DFT results

| Formula | Space group | System | Theory | Remark | Result |
|---|---|---|---|---|---|
| GeSi3O8 | C2 | - | GGA-PBEsol | - | unit-cell parameter a 7.072 Å; lattice constant b 7.064 Å |
| MnNiF4 | Cmmm | gallium-on-nickel substitution, 1 in 4 | GGA-PBEsol | - | calculated widest band gap in the vicinity of the Fermi level 0.826 eV; calculated electronic gap between occupied and empty levels 0.000 eV |
| InGa4AlN6 | Cm | neutral oxygen interstitial defect, 36-atom cell, from the pure elements | GGA-PBEsol | - | energy of formation 1.2 eV |
| As4S3Se3 | Cm | sheet, 3 layers | PBE+D3(BJ) | doubtful | IP 4.8 eV |
| HfTi2 | P-6m2 | (11-20) facet, 11.6 Å film | PBE+rVV10L | - | work function 4.5 eV |
| ThB12 | Fm-3m | (001) surface, 3.8 Å film | GGA-PBEsol | doubtful | density of states N(E) averaged over approximately EF ± 0.2 eV 0.163 states/eV per atom |
| AuAl | P21/m | (0 1 0) facet, 8.7 Å film | GGA-PBE | - | mean nearest-neighbour (NN) spacing 2.565 Å; film thickness (nucleus to nucleus) 6.784 Å; closest atom–atom distance 2.520 Å |
| 2H-aluminum phosphide | - | tin-on-aluminum substitution, 1 in 18 | MACE-MPA-0 (machine-learned potential) | - | substitution energy 1.3 eV |
| indium monosulfide | R3m | sheet, 1 layer | PBE+D3(BJ) | - | electron affinity (EA) 4.5 eV |
| Bi3SbSe3Te3 | Cm | (0 1 0) facet, 6.3 Å film | SCAN | doubtful: it includes the strain energy of another functional's geometry | γ_surf 0.4 J m-2 |
| BeGeAs2 | P3m1 | - | GGA-PBEsol | - | formation energy -0.1 eV/atom |
| tantalum arsenide | I41md | tin-on-arsenic substitution, 1 in 18 | SevenNet-0 (machine-learned potential) | - | substitution energy 1.6 eV |
| Ag2CuSn | P21/m | (0 1 0) facet, 4.6 Å film | GGA-PBEsol | - | density of states N(E) averaged over approximately EF ± 0.2 eV 0.519 states/eV per atom |
| Ba2ZrPbO6 | Fm-3m | lanthanum-on-barium substitution, 1 in 8 | r²SCAN | doubtful: it includes the strain energy of another functional's geometry | substitution energy -0.1 eV |
| FeNi6 | C2/m | (1 0 0) facet, 4.1 Å film | GGA-PBE | - | net magnetization 1.0 μ_B/atom |
| HfNbSnS6 | P3m1 | tantalum-on-hafnium substitution, 1 in 4 | r2SCAN+D3(BJ) | - | density of states N(E) averaged over approximately EF ± 0.4 eV 0.304 states/eV per atom |
| As3P | R-3m | - | LDA | - | modulus of rigidity (Hill average) 46.01 GPa; Hill-averaged Young's modulus 111.2 GPa; elastic modulus C11 157.6 GPa; elastic modulus C12 48.31 GPa; elastic modulus C13 36.01 GPa; elastic modulus C33 67.97 GPa |
| MgCd2ZnS4 | Cm | - | GGA-PBEsol | - | bulk modulus B0 63 GPa |
| RuNbO4 | Cmmm | (100) surface, 6.5 Å film | GGA-PBEsol | - | work function 5.1 eV |
| Sc2CSe | P3m1 | (11-20) surface, 5.7 Å film | GGA-PBE | - | mean nearest-neighbour (NN) spacing 2.193 Å; film thickness (nucleus to nucleus) 4.591 Å; closest atom–atom distance 1.979 Å |
| GaAlPSb | P3m1 | (11-20) facet, 8.2 Å film | GGA-PBEsol | - | mean nearest-neighbour (NN) spacing 2.416 Å; film thickness (nucleus to nucleus) 7.279 Å; closest atom–atom distance 2.320 Å |
| WSBr | F-43m | - | PW91 | - | effective mass of electrons 0.72 m_0 |
| HfZrTi3N5 | Imm2 | - | PET-MAD-S 1.6 (machine-learned potential) | - | bulk modulus B0 235 GPa |
| TaVO5 | P21/m | (0 1 0) facet, 9.3 Å film | GGA-PBEsol | - | mean nearest-neighbour (NN) spacing 1.788 Å; film thickness (nucleus to nucleus) 8.527 Å; closest atom–atom distance 1.587 Å |
| delta1-molybdenum mononitride | - | (11-20) facet, 8.6 Å film | GGA-PBE | - | density of states N(E) averaged over approximately EF ± 0.2 eV 0.601 states/eV per atom |
| SiGe | R-3m | (11-20) facet, 7.9 Å film, hydrogen-capped | GGA-PBE | doubtful: it includes the strain energy of another functional's geometry | γ (relative to bulk and molecular H2) 0.221 J m-2 |
| nitratine (sodium nitrate) | - | - | GGA-PBEsol | - | calculated Eg 3.0 eV |
| In2NP | P3m1 | (11-20) facet, 3.8 Å film | GGA-PBEsol | - | mean nearest-neighbour (NN) spacing 2.150 Å; film thickness (nucleus to nucleus) 3.026 Å; closest atom–atom distance 2.041 Å |
| CsRbPtI6 | F-43m | - | PET-MAD-S 1.6 (machine-learned potential) | - | bulk modulus B0 10 GPa |
| CdZnS2 | P3m1 | (11-20) surface, 9.8 Å film | PET-OMat-S+D3(BJ) (machine-learned potential) | - | γ_surf 0.5 J m-2 |
| orthorhombic germanium monosulfide | Pnma | sheet, 4 layers | r²SCAN | - | effective mass of electrons 1.55 m_0 |
| InGa5P6 | P3m1 | neutral In-on-P antisite (site 5 of 6), 36-atom cell, from the pure elements | PET-OMat-S+D3(BJ) (machine-learned potential) | - | energy of formation 2.9 eV |